Ag<sub>2</sub>MgGeO<sub>4</sub> [I-4, no. 82], n-type conduction by r2SCAN+SOC (remark: The undoped crystal's own electrons and holes change the coefficient by 10 μV/K or more up to 10¹⁸ per cm³ at 900 K, and the second set's often at heavier doping and lower temperature too. Those values hang on the gap, and on giving electrons and holes the same relaxation time. r2SCAN usually makes a gap too narrow. HSE06 gives these bands a gap of 1.93 eV) -> thermopower S with 1e+18 carriers/cm³ at 900 K -369 uV/K, thermopower S with 1e+19 carriers/cm³ at 900 K -289 uV/K, thermopower S with 1e+20 carriers/cm³ at 900 K -124 uV/K
Cu<sub>2</sub>HgSnSe<sub>2</sub>S<sub>2</sub> [C2, no. 5], p-type conduction by r2SCAN+SOC (remark: The undoped crystal's own electrons and holes change the coefficient by 10 μV/K or more up to 10¹⁹ per cm³ at 300 K, up to 10²⁰ at 600 K and up to 10²⁰ at 900 K, and the second set's often at heavier doping and lower temperature too. Those values, of which some even have their sign reversed, hang on the gap, and on giving electrons and holes the same relaxation time. r2SCAN can close a real gap. HSE06 gives these bands a gap of 0.49 eV) -> thermopower S with 1e+18 carriers/cm³ at 900 K -45 uV/K, thermopower S with 1e+19 carriers/cm³ at 900 K -24 uV/K, thermopower S with 1e+20 carriers/cm³ at 900 K 154 uV/K, thermopower S with 1e+21 carriers/cm³ at 900 K 155 uV/K
Sr<sub>2</sub>CaAl<sub>2</sub>As<sub>4</sub> [C2/m, no. 12], p-type conduction by HSE06+SOC -> thermopower S with 1e+18 carriers/cm³ at 900 K 228 uV/K, thermopower S with 1e+19 carriers/cm³ at 900 K 449 uV/K, thermopower S with 1e+20 carriers/cm³ at 900 K 265 uV/K, thermopower S with 1e+21 carriers/cm³ at 900 K 97 uV/K
CuTe<sub>2</sub>Br [P2<sub>1</sub>/c, no. 14], n-type conduction by r2SCAN+SOC (remark: The undoped crystal's own electrons and holes change the coefficient by 10 μV/K or more up to 10¹⁸ per cm³ at 600 K and up to 10¹⁹ at 900 K, and the second set's often at heavier doping and lower temperature too. Those values hang on the gap, and on giving electrons and holes the same relaxation time. r2SCAN usually makes a gap too narrow. HSE06 gives these bands a gap of 1.25 eV) -> thermopower S with 1e+18 carriers/cm³ at 900 K -255 uV/K, thermopower S with 1e+19 carriers/cm³ at 900 K -372 uV/K, thermopower S with 1e+20 carriers/cm³ at 900 K -282 uV/K, thermopower S with 1e+21 carriers/cm³ at 900 K -113 uV/K
Ag<sub>3</sub>NSeO<sub>3</sub> [R3c, no. 161], n-type conduction by r2SCAN+SOC (remark: The undoped crystal's own electrons and holes change the coefficient by 10 μV/K or more up to 10¹⁸ per cm³ at 900 K, and the second set's often at heavier doping and lower temperature too. Those values hang on the gap, and on giving electrons and holes the same relaxation time. r2SCAN usually makes a gap too narrow. HSE06 gives these bands a gap of 1.84 eV) -> thermopower S with 1e+18 carriers/cm³ at 900 K -461 uV/K, thermopower S with 1e+19 carriers/cm³ at 900 K -343 uV/K, thermopower S with 1e+20 carriers/cm³ at 900 K -162 uV/K
Rh2(SO4)3 [R-3], holes by r2SCAN+SOC (remark: The holes are so heavy that they may hop rather than move in bands, which the calculation assumes) -> thermopower S with 1e+18 carriers/cm³ at 900 K 864 uV/K, thermopower S with 1e+19 carriers/cm³ at 900 K 667 uV/K, thermopower S with 1e+20 carriers/cm³ at 900 K 468 uV/K, thermopower S with 1e+21 carriers/cm³ at 900 K 269 uV/K
Ba<sub>3</sub>B<sub>2</sub>N<sub>4</sub> [P2<sub>1</sub>2<sub>1</sub>2<sub>1</sub>, no. 19], p-type conduction by r2SCAN+SOC (remark: The holes are so heavy that they may hop rather than move in bands, which the calculation assumes) -> thermopower S with 1e+18 carriers/cm³ at 900 K 821 uV/K, thermopower S with 1e+19 carriers/cm³ at 900 K 622 uV/K, thermopower S with 1e+20 carriers/cm³ at 900 K 424 uV/K, thermopower S with 1e+21 carriers/cm³ at 900 K 223 uV/K
Bi<sub>2</sub>OF<sub>4</sub> [C2/c, no. 15], p-type conduction by HSE06+SOC -> thermopower S with 1e+18 carriers/cm³ at 900 K 812 uV/K, thermopower S with 1e+19 carriers/cm³ at 900 K 614 uV/K, thermopower S with 1e+20 carriers/cm³ at 900 K 416 uV/K, thermopower S with 1e+21 carriers/cm³ at 900 K 219 uV/K
ZnSe<sub>2</sub>O<sub>5</sub> [Pbcn, no. 60], n-type conduction by r2SCAN+SOC -> thermopower S with 1e+18 carriers/cm³ at 900 K -703 uV/K, thermopower S with 1e+19 carriers/cm³ at 900 K -505 uV/K, thermopower S with 1e+20 carriers/cm³ at 900 K -309 uV/K, thermopower S with 1e+21 carriers/cm³ at 900 K -134 uV/K
In7Te10 [R32], electrons by r2SCAN+SOC (remark: The undoped crystal's own electrons and holes change the coefficient by 10 μV/K or more up to 10¹⁸ per cm³ at 900 K, and the second set's often at heavier doping and lower temperature too. Those values hang on the gap, and on giving electrons and holes the same relaxation time. r2SCAN usually makes a gap too narrow. In the DFT code and without spin-orbit coupling, HSE06 gives these bands a gap of 1.72 eV) -> thermopower S with 1e+18 carriers/cm³ at 900 K -681 uV/K, thermopower S with 1e+19 carriers/cm³ at 900 K -509 uV/K, thermopower S with 1e+20 carriers/cm³ at 900 K -311 uV/K, thermopower S with 1e+21 carriers/cm³ at 900 K -111 uV/K
Cd<sub>4</sub>ZnSe<sub>5</sub> [R3m, no. 160], p-type conduction by HSE06+SOC -> thermopower S with 1e+18 carriers/cm³ at 900 K 652 uV/K, thermopower S with 1e+19 carriers/cm³ at 900 K 454 uV/K, thermopower S with 1e+20 carriers/cm³ at 900 K 266 uV/K, thermopower S with 1e+21 carriers/cm³ at 900 K 121 uV/K
Cu<sub>2</sub>CdGeSe<sub>3</sub>S [Cm, no. 8], n-type conduction by r2SCAN+SOC (remark: The undoped crystal's own electrons and holes change the coefficient by 10 μV/K or more up to 10¹⁸ per cm³ at 600 K and up to 10¹⁹ at 900 K, and the second set's often at heavier doping and lower temperature too. Those values hang on the gap, and on giving electrons and holes the same relaxation time. r2SCAN usually makes a gap too narrow. HSE06 gives these bands a gap of 0.97 eV) -> thermopower S with 1e+18 carriers/cm³ at 900 K -126 uV/K, thermopower S with 1e+19 carriers/cm³ at 900 K -154 uV/K, thermopower S with 1e+20 carriers/cm³ at 900 K -115 uV/K
Al<sub>2</sub>SbP [I-42d, no. 122], n-type conduction by r2SCAN+SOC -> thermopower S with 1e+18 carriers/cm³ at 900 K -620 uV/K, thermopower S with 1e+19 carriers/cm³ at 900 K -423 uV/K, thermopower S with 1e+20 carriers/cm³ at 900 K -234 uV/K, thermopower S with 1e+21 carriers/cm³ at 900 K -90 uV/K
MgSiO3 [Pbcn], holes by r2SCAN+SOC -> thermopower S with 1e+18 carriers/cm³ at 900 K 788 uV/K, thermopower S with 1e+19 carriers/cm³ at 900 K 590 uV/K, thermopower S with 1e+20 carriers/cm³ at 900 K 391 uV/K, thermopower S with 1e+21 carriers/cm³ at 900 K 191 uV/K
Ba5Au2O8 [I4/mmm], holes by r2SCAN+SOC -> thermopower S with 1e+18 carriers/cm³ at 900 K 777 uV/K, thermopower S with 1e+19 carriers/cm³ at 900 K 579 uV/K, thermopower S with 1e+20 carriers/cm³ at 900 K 381 uV/K, thermopower S with 1e+21 carriers/cm³ at 900 K 191 uV/K
K<sub>2</sub>CN<sub>2</sub> [C2/m, no. 12], p-type conduction by r2SCAN+SOC -> thermopower S with 1e+18 carriers/cm³ at 900 K 862 uV/K, thermopower S with 1e+19 carriers/cm³ at 900 K 663 uV/K, thermopower S with 1e+20 carriers/cm³ at 900 K 465 uV/K, thermopower S with 1e+21 carriers/cm³ at 900 K 268 uV/K
LiTaO<sub>3</sub> [Cmcm, no. 63], p-type conduction by r2SCAN+SOC -> thermopower S with 1e+18 carriers/cm³ at 900 K 836 uV/K, thermopower S with 1e+19 carriers/cm³ at 900 K 638 uV/K, thermopower S with 1e+20 carriers/cm³ at 900 K 440 uV/K, thermopower S with 1e+21 carriers/cm³ at 900 K 250 uV/K
Sb(SeO<sub>3</sub>)F [P2<sub>1</sub>/m, no. 11], n-type conduction by HSE06+SOC -> thermopower S with 1e+18 carriers/cm³ at 900 K -779 uV/K, thermopower S with 1e+19 carriers/cm³ at 900 K -581 uV/K, thermopower S with 1e+20 carriers/cm³ at 900 K -383 uV/K, thermopower S with 1e+21 carriers/cm³ at 900 K -187 uV/K
Zn<sub>4</sub>TeSe<sub>3</sub> [P-43m, no. 215], n-type conduction by HSE06+SOC -> thermopower S with 1e+18 carriers/cm³ at 900 K -392 uV/K, thermopower S with 1e+19 carriers/cm³ at 900 K -205 uV/K, thermopower S with 1e+20 carriers/cm³ at 900 K -72 uV/K
hexagonal diamond Si [P63/mmc], holes by HSE06+SOC -> thermopower S with 1e+18 carriers/cm³ at 900 K 494 uV/K, thermopower S with 1e+19 carriers/cm³ at 900 K 386 uV/K, thermopower S with 1e+20 carriers/cm³ at 900 K 199 uV/K, thermopower S with 1e+21 carriers/cm³ at 900 K 74 uV/K
Mg3CdS4 [P-43m], holes by HSE06+SOC -> thermopower S with 1e+18 carriers/cm³ at 900 K 819 uV/K, thermopower S with 1e+19 carriers/cm³ at 900 K 620 uV/K, thermopower S with 1e+20 carriers/cm³ at 900 K 423 uV/K, thermopower S with 1e+21 carriers/cm³ at 900 K 229 uV/K
Ag<sub>2</sub>SnSiS<sub>4</sub> [Pmn2<sub>1</sub>, no. 31], n-type conduction by r2SCAN+SOC -> thermopower S with 1e+18 carriers/cm³ at 900 K -693 uV/K, thermopower S with 1e+19 carriers/cm³ at 900 K -495 uV/K, thermopower S with 1e+20 carriers/cm³ at 900 K -300 uV/K, thermopower S with 1e+21 carriers/cm³ at 900 K -127 uV/K
BaZnOSe [Cmcm, no. 63], p-type conduction by r2SCAN+SOC -> thermopower S with 1e+18 carriers/cm³ at 900 K 630 uV/K, thermopower S with 1e+19 carriers/cm³ at 900 K 433 uV/K, thermopower S with 1e+20 carriers/cm³ at 900 K 243 uV/K, thermopower S with 1e+21 carriers/cm³ at 900 K 96 uV/K
Ag<sub>2</sub>GaAlO<sub>4</sub> [P-3m1, no. 164], p-type conduction by r2SCAN+SOC -> thermopower S with 1e+18 carriers/cm³ at 900 K 863 uV/K, thermopower S with 1e+19 carriers/cm³ at 900 K 671 uV/K, thermopower S with 1e+20 carriers/cm³ at 900 K 472 uV/K, thermopower S with 1e+21 carriers/cm³ at 900 K 273 uV/K
TaN [I4<sub>1</sub>md, no. 109], n-type conduction by HSE06+SOC -> thermopower S with 1e+18 carriers/cm³ at 900 K -249 uV/K, thermopower S with 1e+19 carriers/cm³ at 900 K -498 uV/K, thermopower S with 1e+20 carriers/cm³ at 900 K -317 uV/K, thermopower S with 1e+21 carriers/cm³ at 900 K -161 uV/K
HoTe<sub>3</sub> [Cmcm, no. 63], n-type conduction by r2SCAN+SOC (remark: The undoped crystal's own electrons and holes change the coefficient by 10 μV/K or more up to 10²¹ per cm³ at 300 K, up to 10²¹ at 600 K and up to 10²¹ at 900 K, and the second set's often at heavier doping and lower temperature too. Those values hang on the overlap, and on giving electrons and holes the same relaxation time. r2SCAN can close a real gap) -> thermopower S with 1e+18 carriers/cm³ at 900 K -9 uV/K, thermopower S with 1e+19 carriers/cm³ at 900 K -9 uV/K, thermopower S with 1e+20 carriers/cm³ at 900 K -8 uV/K, thermopower S with 1e+21 carriers/cm³ at 900 K -6 uV/K
BaSb [P-62m, no. 189], p-type conduction by HSE06+SOC -> thermopower S with 1e+18 carriers/cm³ at 900 K -234 uV/K, thermopower S with 1e+19 carriers/cm³ at 900 K 178 uV/K, thermopower S with 1e+20 carriers/cm³ at 900 K 194 uV/K, thermopower S with 1e+21 carriers/cm³ at 900 K 68 uV/K
Dy<sub>2</sub>O<sub>2</sub>(SO<sub>4</sub>) [C2/c, no. 15], p-type conduction by hybrid DFT (HSE06) -> thermopower S with 1e+18 carriers/cm³ at 900 K 846 uV/K, thermopower S with 1e+19 carriers/cm³ at 900 K 648 uV/K, thermopower S with 1e+20 carriers/cm³ at 900 K 449 uV/K, thermopower S with 1e+21 carriers/cm³ at 900 K 249 uV/K
Zn<sub>2</sub>In<sub>2</sub>S<sub>5</sub> [P6<sub>3</sub>mc, no. 186], p-type conduction by HSE06+SOC -> thermopower S with 1e+18 carriers/cm³ at 900 K 445 uV/K, thermopower S with 1e+19 carriers/cm³ at 900 K 444 uV/K, thermopower S with 1e+20 carriers/cm³ at 900 K 247 uV/K, thermopower S with 1e+21 carriers/cm³ at 900 K 52 uV/K
LaTiAsO<sub>2</sub> [Cmcm, no. 63], n-type conduction by r2SCAN+SOC (remark: The undoped crystal's own electrons and holes change the coefficient by 10 μV/K or more up to 10¹⁹ per cm³ at 300 K, up to 10²⁰ at 600 K and up to 10²⁰ at 900 K, and the second set's often at heavier doping and lower temperature too. Those values hang on the overlap, and on giving electrons and holes the same relaxation time. r2SCAN can close a real gap. HSE06 gives these bands a gap of 0.04 eV) -> thermopower S with 1e+18 carriers/cm³ at 900 K -18 uV/K, thermopower S with 1e+19 carriers/cm³ at 900 K -27 uV/K, thermopower S with 1e+20 carriers/cm³ at 900 K -92 uV/K, thermopower S with 1e+21 carriers/cm³ at 900 K -69 uV/K
BaYAgSe<sub>2</sub>S [Cmcm, no. 63], n-type conduction by r2SCAN+SOC -> thermopower S with 1e+18 carriers/cm³ at 900 K -591 uV/K, thermopower S with 1e+19 carriers/cm³ at 900 K -394 uV/K, thermopower S with 1e+20 carriers/cm³ at 900 K -206 uV/K, thermopower S with 1e+21 carriers/cm³ at 900 K -69 uV/K
PbSeO3 [P21/m], electrons by HSE06+SOC -> thermopower S with 1e+18 carriers/cm³ at 900 K -610 uV/K, thermopower S with 1e+19 carriers/cm³ at 900 K -413 uV/K, thermopower S with 1e+20 carriers/cm³ at 900 K -226 uV/K, thermopower S with 1e+21 carriers/cm³ at 900 K -106 uV/K